DFT results

MgGa2GeO6 [R3] / DFT-r2SCAN / ΔEf: -2.23 eV/atom